DFT results

Formula & Case & Theory & Remark & Result \\
\hline
In2O3 (Ia-3) doped with germanium to 9.5×10²⁰ cm⁻³ (3.12% of the indium sites) & periodically repeated neutral dopants, site with 6 O neighbors and point symmetry -3, r2SCAN lattice constants of the pristine host, no SOC & HSE06 on r2SCAN geometries & not checked against measurements; another form is close in energy, and other methods may prefer it & shift of the valence band edge on doping (aligned at the host's cores) -0.013 eV; spectral weight kept by the valence band edge 93 %; share of the valence band edge on Ge 0.1 %; shift of the conduction band edge on doping (aligned at the host's cores) -0.201 eV; spectral weight kept by the conduction band edge 98 %; share of the conduction band edge on Ge 2.5 % \\
the aqueous cleavage of the Si-O bond of SiF3-OSiH3 (a cluster model of SiO2) by HCl & 3 further explicit waters, etchant at 1 mol/L, its parts already together, associative path & DLPNO-CCSD(T)/CBS//B3LYP-D4 plus ωB97M-V/SMD solvation & this method missed its lab check & Gibbs energy of the reactant complex relative to the separated reactants (25 °C) 25.7 kJ/mol; Gibbs energy of the first transition state relative to the separated reactants (Si-O forms, 25 °C) 46.1 kJ/mol; Gibbs energy of the first intermediate relative to the separated reactants (adduct, 25 °C) 37.3 kJ/mol; Gibbs energy of the second transition state relative to the separated reactants (H transfer, 25 °C) 70.2 kJ/mol; Gibbs energy of the second intermediate relative to the separated reactants (adduct, 25 °C) 47.9 kJ/mol; Gibbs energy of the third transition state relative to the separated reactants (Si-Cl forms and 2 H transfers, 25 °C) 78.2 kJ/mol \\
amorphous HfO2 with 6.7 OH per nm², then modified (OH replaced by F: 0.8 per nm²) & recoil ejection of HfF from the surface, individual trajectory after a 15.4 eV surface-normal kick toward the vacuum on HfF as a whole, linked to the slab by 6 Hf–O bonds, its Hf located 1.67 Å below the uppermost atom, 1.19 nm² cell at 0 K & r2SCAN molecular dynamics & may be off, as the trajectory didn't conserve energy well; the fragment may still share charge with the slab where its flight was stopped; a learned potential made the glass & gain in potential energy (at 13.3 fs) 1.51 eV; gain in potential energy (at 28.3 fs) 3.21 eV; gain in potential energy (at 44.8 fs) 4.37 eV; gain in potential energy (at 64.3 fs) 6.51 eV; gain in potential energy (at 82.3 fs) 7.58 eV; gain in potential energy (at 107.8 fs) 8.20 eV \\
gas-phase reaction GeMe3(vinyl) → GeHMe3 + C2H2 & - & ωB97M(2)//PBE0-D3(BJ) & not checked against measurements & activation enthalpy at 298 K (one step) 361.9 kJ/mol \\
gaseous V(SiH3)Cl3⁻ & anion of: trichloro(silyl)vanadium & ωB97M-V//ωB97X-D3(BJ) & - & ground-state spin multiplicity 3 \\
F at the Mo/TaN coincidence phase boundary, (110) plane of Mo against the Ta-terminated (0001) plane of WC-type TaN & Γ = 1/1.05 atoms/nm², 15:14 interface supercell, twisted by 0.4°, TaN lattice strained 1.4% and -0.7% & RPBE & not checked against measurements; an idealized interface, with no sites tried inside the TaN & segregation energy from a substitutional site in bulk Mo (negative if bound) (most stable site) -1.46 eV \\
m-zirconia & substitutional Sn on the Zr site (Sn(Zr)), 1e20 neutral defects per cm³ at 300 K, in the relaxation time approximation & HSE06 (partly with r2SCAN force constants) + T-matrix and Boltzmann transport & the same calculation in r2SCAN missed its lab check; the host's anharmonic force constants fit less well than usual & phonon frequency (below which 50% of the heat is carried) 2.8 THz; phonon mean free path (below which 50% of the heat is carried) 26 nm \\
3-layer stack of MoSi2N4 in AbBcBbA BcCaCcB AbBcBbA stacking & bottom-up stacking notation, uppercase anions & optB86b-vdW & not checked against measurements & mean electrostatic potential at layer 2's atoms minus layer 1's (from the bottom) 135.0 mV; mean electrostatic potential at layer 3's atoms minus layer 2's (from the bottom) -135.0 mV \\